* sapphire (Al2O3), N-on-O substitution next to a Zr-on-Al substitution, charge 0, C1 symmetry, local vibrational mode: the only one, mainly a stretch of Zr-N: PBEsol at r2SCAN's lattice (remark: its lab check passed, but had no case like this) harmonic vibrational frequency 955 cm⁻¹
* hydroxylated monoclinic HfO2(001), with 7.6 bridging OH per nm², band of the O-H stretch of weakly hydrogen-bonded OH bonded to two Hf (one mode per cell) at the reacting site before the step O-H* + O-MoO2Cl* → (O)2MoO2* + HCl (earlier: MoO2Cl2 binds at O-H and loses Cl as HCl), 1.1 nm² cell: PBEsol (remark: such values missed their lab check in r2SCAN+rVV10) harmonic frequency 3565 cm⁻¹
* α-cristobalite SiO2(101) slab bearing 4.9 single silanols (≡Si-OH) per square nanometer of surface, band of the symmetric C-H stretch of CH3 bonded to C (one mode per cell) at the reacting site after the step O-SiMe3* + ZnEt2 → O-ZnEt* + SiMe3Et (earlier: SiMe3(NMe2) binds at O-H and loses NMe2 as HNMe2), A_cell = 1.6 nm²: rev-vdW-DF2 (remark: such values missed their lab check in r2SCAN+rVV10; the product may have lower forms) harmonic frequency 2928 cm⁻¹
* (2×1)-reconstructed Si(100) surface with each dimer atom capped by a single H, band of the bend of SiH bonded to three Si (10 modes per cell) at the reacting site before the step Si-H* + MoOCl4 → Si-MoOCl3* + HCl, A_cell = 1.2 nm²: rev-vdW-DF2 harmonic vibrational frequency (intensity-weighted average) 592 cm⁻¹
* bare Mo(110) surface, band of the scissor of CH2 bonded to C and three Mo (one mode per cell) at the reacting site after the step ZnEt2 → ZnEt* + Et*, A_cell = 1.1 nm²: r2SCAN+rVV10 (remark: such values missed their lab check in r2SCAN+rVV10; the product may have lower forms) harmonic frequency 1313 cm⁻¹, harmonic frequency ω of the deuterated analog (D for H) 992 cm⁻¹
* amorphous Si3N4 surface terminated with 4.3 NH2 and 4.3 NH groups per nm², band of the rock of CH3 bonded to Si (the 3rd highest in wavenumber of 4 such; one mode per cell) at the reacting site after the step N-H* + SiMe3(NMe2) → N-SiMe3* + HNMe2, A_cell = 1.2 nm²: rev-vdW-DF2 (remark: such values missed their lab check in r2SCAN+rVV10; one small patch, and a learned potential made the glass; the product may have lower forms) harmonic frequency 741 cm⁻¹
* 3C-SiC (space group #216), Si interstitial, 3C polytype, charge 0, C2v symmetry, local vibrational mode: the highest of 4, mainly a stretch of C-Si: HSE06 at r2SCAN's lattice (remark: may lie within the host's longitudinal optical band) harmonic vibrational frequency 1029 cm⁻¹
* bare Ru(0001) surface, band of the symmetric Ru-N stretch of NH2 bonded to two Ru (one mode per cell) at the reacting site after the step NH3 → NH2* + H* (NH3 dissociates at a bond to H), A_cell = 1.0 nm²: PBEsol (remark: such values missed their lab check in r2SCAN+rVV10; the product may have lower forms) harmonic frequency 525 cm⁻¹